## Zn5SeTe4 in R3m
rev-vdW-DF2 results
remark: doubtful: it includes the strain energy of another functional's geometry
formation energy: -0.46 eV/atom

## AuY2Mg in P4/mmm
LAK results
volume: 25.8 Å³/atom

## NbTa in Cmme, lattice fixed to that of TaW
DFT (PBEsol) results
density of states within about 0.2 eV of the Fermi level: 1.328 states/eV per atom
mean Fermi velocity: 4.715 10⁵ m/s
Drude plasma energy (mean over directions): 8.862 eV
resistivity times mean free path, ρλ (mean over directions): 4.196 10⁻¹⁶ Ω m²

## CaAuSb in P63mc, +2.4% uniaxial strain along [1-100]
DFT (r2SCAN) results
remark: without LO-TO splitting
highest zone-center phonon: 211 cm-1

## AlTa2C MAX phase, (10-10) in-plane biaxial strain of -2.4%
DFT (r2SCAN) results
remark: without LO-TO splitting
highest zone-center phonon: 706 cm-1

## ScIn4N5 in I-4m2
PET-MAD-S 1.6 (machine-learned potential) results
lowest optical phonon at the zone centre (negative if imaginary): 78.95 cm⁻¹

## YLuNb2O8 in I-4
SevenNet-l3i5 (machine-learned potential) results
formation energy: -3.10 eV/atom

## Hf2GaSb3 in P-4m2, at 3 GPa
DFT-LDA results
density of states within about 0.2 eV of the Fermi level: 0.374 states/eV per atom

## FeInBaF6 in P3m1
LDA+U results
magnetic moment: 0.56 μB/atom

## SrSb2 in P2_1/m
r2SCAN-L results
volume: 32.5 Å³/atom

## Pt6Y2B in Fm-3m, lattice fixed to that of Y2Ni6B
vdW-DF2 results
calculated band gap: 0.00 eV

## In2Al2P3Sb in Cm
hybrid DFT (HSE06) results
calculated band gap: 1.41 eV

## HgPb6Se3Te4 in R3m
MACE-MPA-0 (machine-learned potential) results
volume: 42.6 Å³/atom

## Ru2V in Immm, lattice fixed to that of VNi2
HISS results
density of states within about 0.2 eV of the Fermi level: 0.686 states/eV per atom
mean Fermi velocity: 5.759 10⁵ m/s

## MgAgCa2 in Amm2
DFT (PBEsol) results
volume: 28.6 Å³/atom

## CdAu2I4 in P-42m
hybrid DFT (HSE06) results
density: 6.334 g/cm³
mean distance to the nearest neighbour: 2.811 Å
lattice constant a: 6.515 Å
lattice constant c: 6.263 Å
mean distance from the Au site to its 4 nearest neighbours: 2.809 Å